Computed values

Crystal	Space group	Case	Functional	Remark	Result
Fe2CoNi2	R-3m	(10-11) surface, 6.4 Å film	DFT (PBEsol)	-	surface energy 2.8 J/m2
CaPtP	Pmc21	(110) surface, 11.5 Å film	DFT (r2SCAN)	-	mean distance to the nearest neighbour 2.470 Å; distance between the film's outermost nuclei 10.20 Å; shortest distance between two atoms 2.222 Å
Ca3Mg4	I4/mmm	-	r2SCAN-L	doubtful	density of states within about 0.2 eV of the Fermi level 0.556 states/eV per atom
Pd$_{7}$ScAs$_{2}$	#139	-	PET-OMat-S (machine-learned potential)	without LO-TO splitting	top optical phonon 225 cm-1
La$_{8}$As$_{3}$P$_{3}$N	#166	phosphorus-site sulfur, 1 out of 6	DFT-LDA	-	density of states within about 0.4 eV of the Fermi level 0.553 states/eV per atom
Ru3Co4Cu	Cm	-	DFT (PBEsol)	-	density 10.65 g/cm³; mean distance to the nearest neighbour 2.464 Å; mean distance from Cu to its 12 nearest neighbours 2.584 Å
Co$_{4}$IrFe	#47	(1 1 0) slab, 8.2 Å thick	hybrid DFT (HSE06)	not the ground state; doubtful: it includes the strain energy of another functional's geometry	surface energy 2.1 J/m2
BaPt2CuGa4	R-3m	-	PET-OMAD-S (machine-learned potential)	-	volume 19 Å³/atom
Al$_{3}$GaAsSb$_{3}$	#156	neutral missing antimony atom (site 3 of 3), 32-atom simulation cell	DFT (PBEsol)	doubtful	net spin moment of the cell 0.333 μB; largest spin moment on one atom 0.041 μB
Mg$_{2}$Ge$_{2}$SbAs$_{2}$P	#5	-	PET-OMAD-S (machine-learned potential)	-	shear modulus (Hill average) 21.94 GPa; Young's modulus (Hill average) 57.88 GPa; highest zone-centre vibration of the computed cell 353.4 cm⁻¹; energy of mixing from MgGeSbAs and MgGeAsP in the I212121 structure -0.682 meV/atom; Poisson's ratio (Hill average) 0.319; longitudinal speed of sound in a polycrystal 4.504 km/s
Al$_{8}$Cr$_{5}$	#160	chromium-site molybdenum (next to 3 Al and 9 Cr), 1 out of 10	HLE17	doubtful	density of states within about 0.4 eV of the Fermi level 0.492 states/eV per atom; spin polarisation near the Fermi level -10.49 %; net spin moment of the cell 25.84 μB; largest spin moment on one atom 3.398 μB
Sn$_{2}$CaK$_{2}$S$_{4}$	#12	(0 1 0) slab, 8.1 Å thick	DFT (r2SCAN)	-	ionization energy 4.6 eV
In2SnGeTe4	P2/m	neutral Ge vacancy, 32-atom cell, from the pure elements	PET-OMat-S (machine-learned potential)	-	defect formation energy 0.3 eV
plutonium monosilicide	#62	(0 0 1) slab, 11.2 Å thick	DFT (r2SCAN)	-	work function 3.5 eV
Fe$_{12}$Sc	#71	-	OFR2	-	density of states within about 0.4 eV of the Fermi level 0.857 states/eV per atom; spin polarisation near the Fermi level -17.46 %; largest spin moment on one atom 2.666 μB
AgScBa$_{2}$O$_{4}$	#123	scandium-site titanium, 1 out of 4	DFT (PBEsol)	-	substitution energy 0.8 eV
In2Ga5P3Sb4	P1	Mg substituting for Ga (site 3 of 5), 1 in 15	DFT (r2SCAN)	-	substitution energy 0.4 eV
V8Mo3	C2/m	(100) surface, 10.7 Å film	DFT (PBEsol)	-	work function 3.8 eV
Hf2MoPt	P4/mmm	W substituting for Hf, 1 in 16	optB88-vdW	-	density of states within about 0.4 eV of the Fermi level 0.635 states/eV per atom
MgZr2In	I4/mmm	neutral N interstitial, 32-atom cell, from the pure elements	r2SCAN+SOC	-	defect formation energy -2.6 eV
CuPdPtHf	#119	(1 0 0) slab, 4.0 Å thick	DFT (PBEsol)	-	density of states within about 0.2 eV of the Fermi level 0.802 states/eV per atom
ScIrSn	P-62m	(10-10) surface, 6.5 Å film	DFT (r2SCAN)	-	mean distance to the nearest neighbour 2.702 Å; distance between the film's outermost nuclei 4.875 Å; shortest distance between two atoms 2.658 Å
Sn$_{2}$AuCu$_{4}$Ag	#38	-	BEEF-vdW	-	density of states within about 0.4 eV of the Fermi level 0.263 states/eV per atom
Zn$_{2}$MgTe$_{3}$	#9	(0 1 0) slab, 6.6 Å thick	DFT (PBEsol)	-	ionization energy 5.3 eV